Simulation summary

crystal  symmetry  case  method  remark  result
one Si atom on free-standing graphene with a four-atom hole (one C and its three neighbours)  -  -  rev-vdW-DF2 on r2SCAN+rVV10 geometries  r2SCAN+rVV10 missed the one such barrier measured; bonds of the sheet break open; only between two bound sites, not for getting free; leaving the opening costs more; partly strain, at r2SCAN+rVV10's lattice constant  barrier to pass through the sheet from where it lands 0.94 eV
formation of CH$_3$COOH and Si(NH$_2$)$_3$(OSiH$_3$) from CH$_3$C(O)OOH and Si(NH$_2$)$_3$(SiH$_3$) in aqueous solution  -  undissociated solutes at 1 mol L⁻¹ in pure water, no explicit solvent molecules  PBE0-D3(BJ)/SMD//B3LYP-D4  checked against only a few measurements  Gibbs energy of reaction at 25 °C -520.9 kJ/mol
amorphous 4:2:3 indium-gallium-zinc oxide  -  In atom (bonded to 4 O; to 5 O without the defect; 2.52 Å from the defect) at an O vacancy with one H 2.8 Å away (charge -1; as H on metal; the missing O was bonded to 3 In; the metals nearest to the vacant site are In at 1.9 Å, In at 2.0 Å, In at 2.5 Å, In at 3.1 Å and In at 3.2 Å)  HSE06 on r2SCAN geometries  such values missed their lab check, which had only other elements; a learned potential made the glass; metals trap two of the electrons, and in HSE06 such forms are almost never as stable as charge +1  quadrupole coupling C_Q of ¹¹⁵In 271 MHz
(Zn, Mo)-codoped t-ZrO$_2$ (P42/nmc) with dopants on 6.25% and 6.25% of cation sites, respectively  -  unstressed, disorder represented by a single Zr$_{28}$Zn$_2$Mo$_2$O$_{64}$ quasirandom cell  r2SCAN+rVV10  not checked against measurements; the tetragonal cell is distorted, and is tetragonal only on average  shortest edge of the pseudocubic cell 5.077 Å; middle edge of the pseudocubic cell 5.096 Å; longest edge of the pseudocubic cell 5.213 Å
gaseous VOBr  -  name: bromooxovanadium  G0W0@ωB97X-D3(BJ)//ωB97X-D3(BJ)  not checked against measurements  binding energy of occupied level 1 (counted from the highest, with levels of like energy grouped) 9.4 eV; binding energy of occupied level 2 (counted from the highest, with levels of like energy grouped) 10.6 eV; binding energy of occupied level 3 (counted from the highest, with levels of like energy grouped) 10.6 eV; binding energy of occupied level 4 (counted from the highest, with levels of like energy grouped) 10.7 eV; binding energy of occupied level 5 (counted from the highest, with levels of like energy grouped) 11.3 eV; binding energy of occupied level 6 (counted from the highest, with levels of like energy grouped) 11.3 eV
hafnium silicate (HfSiO$_4$)  No. 141  Si$_{Hf}$–Si$_{Hf}$ pair, charge +2, spin 1, about C1 symmetry, nucleus: Si with 4 O at 1.60 to 1.70 Å, 1.7 Å from the atom with the most spin  r2SCAN on HSE06 geometries  -  net spin on the atom (in its Voronoi cell) -0.009 electrons
amorphous InGaO_x (In/Ga = 3/1)  -  O atom (bonded to 4 In; 2.72 Å from the defect) at an O vacancy holding one H (charge -1; as H on metal; the missing O was bonded to 4 In; nearest metals In at 2.0 Å, In at 2.3 Å, In at 2.3 Å, In at 2.3 Å and In at 3.6 Å)  DFT-r2SCAN  not checked against measurements; a learned potential made the glass; it may ionize in a larger cell; metals trap two of the electrons, and in HSE06 such forms are almost never as stable as charge +1; without the cell's charged background, about 0.2 eV higher per unit of positive charge; with the core hole its sign may differ  initial-state O 1s binding-energy shift (relative to its element's mean in the defect-free film) 0.58 eV; initial-state O 1s binding-energy shift (relative to the same atom without the defect) 0.29 eV
β-phase Ga$_2$O$_3$ (C2/m) doped on Ga sites to As/(As + Ga) = 1.67 at.% (6.3×10²⁰ As atoms/cm³)  -  periodically repeated neutral dopants, site with 6 O neighbors and point symmetry m, r2SCAN lattice constants of the pristine host, no SOC  TASK on r2SCAN geometries  not checked against measurements; another form is close in energy, and other methods may prefer it  shift of the valence band edge on doping (aligned at the host's cores) -0.016 eV; spectral weight kept by the valence band edge 97 %; share of the valence band edge on As 0.0 %; shift of the conduction band edge on doping (aligned at the host's cores) 0.133 eV; spectral weight kept by the conduction band edge 91 %; share of the conduction band edge on As 1.5 %
amorphous In-Ga oxide (In:Ga = 1:2)  -  O atom (bonded to 1 In and 2 Ga at 1.89 to 2.20 Å), defect-free, quenched sample 3  LAK on r2SCAN geometries  such values missed their lab check; a learned potential made the glass  quadrupole coupling C_Q of ¹⁷O 4.28 MHz
monoclinic ZrO2  P21/c  N on O's site next to Si on Zr's site, charge 0, spin 1/2, on the O site with 4 Zr at a mean 2.21 Å, about C1 symmetry, nucleus: Zr with 6 O at 2.00 to 2.27 Å and 1 N at 2.86 Å, 2.86 Å from the atom with the most spin  PBEsol on HSE06 geometries  this charge is never the stable one  quadrupole coupling eQVzz/h of ⁹¹Zr -51.3 MHz; net spin on the atom (in its Voronoi cell) 0.004 electrons
beta-gallium oxide  No. 12  Ge$_{Ga}$–Mg$_{Ga}$ pair, ground-state structure at each charge state q  DFT-HSE06  the supercell may bias an open shell's anisotropy; not checked against measurements  lowest principal value of the elastic dipole (positive if it expands the crystal) (charge +1, Fermi level at the valence band top) -1.6 eV; middle principal value of the elastic dipole (positive if it expands the crystal) (charge +1, Fermi level at the valence band top) 4.5 eV; highest principal value of the elastic dipole (positive if it expands the crystal) (charge +1, Fermi level at the valence band top) 6.9 eV
gas-phase formation of Ta(OH)$_2$Br$_3$ and HBr from Ta(OH)Br$_4$ and H$_2$O by protonolysis  -  -  PW6B95-D3(BJ)//ωB97X-D3(BJ)  the same calculation in ωB97M-V missed its lab check on transition metals' reaction enthalpies  reaction enthalpy at 298 K -5.6 kJ/mol
silicon (Si)  -  Ge$_{Si}$–Si$_{i}$ pair, spin state with total moment 1 μB for defect charge +1 and 0 μB for defect charge 0, metastable form of the defect at charge 0  DD-r2SCAN  one charge is never the lowest (negative U); it has rearranged away from the named sites  mass-weighted displacement ΔQ between the charge states (+1/0) 4.18 amu^½ Å; largest displacement of an atom between the charge states (+1/0) 0.72 Å
the reaction RuCl2(CO)3* → RuCl(CO)3* + Cl* on Ru/Si-terminated CsCl-type RuSi(110) precovered with 5.1 Cl per nm²  -  0.97 nm² cell  optB88-vdW//rev-vdW-DF2  the same calculation in rev-vdW-DF2 missed its lab check on clean surfaces' barriers; the surface itself rearranges; the layer rearranges into a higher form than its reference, and a lower one may exist  energy of the transition state relative to the gas-phase reactant -1.95 eV; energy of the transition state less that on the clean surface, both relative to the gas 0.87 eV
amorphous Ga-Zn oxide (Ga:Zn = 2:1)  -  Ga atom (bonded to 4 O; 3.39 Å from the defect) at an O vacancy holding two H (charge +2; as one H on metal and a hydroxyl; the missing O was bonded to 2 Ga and 1 Zn; nearest metals Ga at 1.8 Å, Ga at 1.9 Å, Zn at 3.2 Å, Ga at 3.4 Å and Ga at 3.5 Å)  DFT-r2SCAN  such values missed their lab check; a learned potential made the glass  quadrupole coupling C_Q of ⁷¹Ga 28.8 MHz; field-gradient asymmetry η 0.72
decomposition of surface-bound CO$_2$ to surface-bound CO and O on Al-terminated RuAl(100) bearing a CO precoverage of 11.2 per nm²  -  supercell area of 1.07 nm²  harmonic transition-state theory on optB88-vdW//rev-vdW-DF2  the same calculation in rev-vdW-DF2 missed its lab check on clean surfaces' barriers; the layer rearranges into a higher form than its reference, and a lower one may exist  log10 of the backward rate constant in s⁻¹ (300 °C, per site at unit coverages) 7.9; log10 of the reaction probability per collision from the gas (300 °C, if the layer doesn't block it) -10.4
rutile titanium dioxide  -  Mg$_{Ti}$–H$_{i}$ pair, q = -1  DFT-r2SCAN  such values missed their lab check  initial-state O 1s binding-energy shift from the perfect crystal (one atom 1.1 Å from the defect's centre) 0.39 eV; initial-state O 1s binding-energy shift from the perfect crystal (one atom 1.8 Å from the defect's centre) -0.23 eV; initial-state O 1s binding-energy shift from the perfect crystal (one atom 2.2 Å from the defect's centre) -0.32 eV; initial-state O 1s binding-energy shift from the perfect crystal (one atom 2.5 Å from the defect's centre) -0.32 eV; initial-state O 1s binding-energy shift from the perfect crystal (one atom 2.7 Å from the defect's centre) -0.06 eV; initial-state O 1s binding-energy shift from the perfect crystal (one atom 2.8 Å from the defect's centre, the lower in value of 2 sorts there) -0.19 eV
tetragonal (P4mm) PbTiO$_3$(001) sandwiched between short-circuited Fe(001) electrodes  -  slab of 17 cation planes, PbO-terminated, bcc Fe strained to fit the film, sharp single-domain model, planes indexed from the interface at the tail of P  r2SCAN+rVV10  not checked against measurements  mean cation Bader charge in cation plane 1 1.32 e; mean cation Bader charge in cation plane 2 2.30 e; mean cation Bader charge in cation plane 3 1.43 e; mean cation Bader charge in cation plane 4 2.30 e; mean cation Bader charge in cation plane 5 1.43 e; mean cation Bader charge in cation plane 6 2.30 e
bare monoclinic HfO2(-111)  -  surface Hf atom (bonded to 6 O, and to N of the adsorbate; 1.3 Å below the adsorbate-free surface's top heavy atom) beside intact adsorbed NMe3, coverage 0.76 per nm²  PBEsol ΔSCF on r2SCAN+rVV10 geometries  its lab check passed, but had no case like this; less sure for a transition metal in a compound  core-level Hf 4f7/2 binding-energy shift (relative to the substrate's own line) 0.05 eV
amorphous In-Ga-Zn oxide (In:Ga:Zn = 2:3:1)  -  Zn atom (bonded to 5 O; to 4 O without the defect; 3.43 Å from the defect) at an O vacancy with one H 2.9 Å away (charge -1; as H on metal; the missing O was bonded to 2 In and 2 Ga; the metals nearest to the vacant site are Zn at 0.9 Å, In at 2.2 Å, In at 2.4 Å, Ga at 2.6 Å and Zn at 3.4 Å)  DFT-r2SCAN  such values missed their lab check; a learned potential made the glass; metals trap two of the electrons, and in HSE06 such forms are almost never as stable as charge +1  quadrupole coupling C_Q of ⁶⁷Zn -23.4 MHz; field-gradient asymmetry η 0.65
a C vacancy near the interface of nitrided SiO2 on the polar faces of 4H-SiC  -  3.8 Å into the 4H-SiC from interface 1, the Si face, (0001), of 4H-SiC against nitrided SiO2, at a site bonded to 4 Si  DFT-HSE06  one site in one model; a metastable level; this method missed its lab check  transition level above valence band of amorphous SiO2 (-1/-2) 5.01 eV; transition level below conduction band of amorphous SiO2 (-1/-2) 2.46 eV
gaseous S2F2  -  name: disulfur difluoride  G0W0@ωB97X-D3(BJ)//ωB97X-D3(BJ)  not checked against measurements  binding energy of occupied level 8 (counted from the highest, with levels of like energy grouped) 21.6 eV; binding energy of occupied level 9 (counted from the highest, with levels of like energy grouped) 26.5 eV; binding energy of occupied level 10 (counted from the highest, with levels of like energy grouped) 37.6 eV
a Si dangling bond (backed by two Si and one O) with As in place of the Si near the interface of HfO2 on Si(001)  -  0.5 Å into the Si from interface 1, the upper (001) face of Si against HfO2  HISS  one site in one model; shallow levels aren't counted  stable charge with the Fermi level at the VBM of Si 0.00 e; stable charge with the Fermi level at the CBM of Si -2 e
amorphous Ga-Zn oxide (Ga:Zn = 1:1)  -  O atom (bonded to 1 Ga and 2 Zn; 3.62 Å from the defect) at interstitial H (charge -1; as a hydroxyl; nearest metals Zn at 2.4 Å, Zn at 2.5 Å, Ga at 2.6 Å, Ga at 2.8 Å and Zn at 3.0 Å)  LAK on r2SCAN geometries  such values missed their lab check; a learned potential made the glass; metals trap two of the electrons; includes a lasting rearrangement of the glass; the sign means little, as η is near 1  quadrupole coupling C_Q of ¹⁷O 4.51 MHz